DFT results

r²SCAN run on rhombohedral ordered ScSb0.5P0.5(10-14) surface [R-3m, rhombohedral] finished: work function φ = 4.31 eV
r²SCAN run on orthorhombic MnIr2(310) surface [Cmcm, orthorhombic] finished: work function φ = 4.89 eV
r²SCAN run on rhombohedral ZrTi2C2(0001) surface [R-3m, rhombohedral] finished: work function φ = 4.49 eV
r²SCAN run on tetragonal Nd3Ru2B2N3(112) surface [I4/mmm, tetragonal] finished: work function φ = 3.06 eV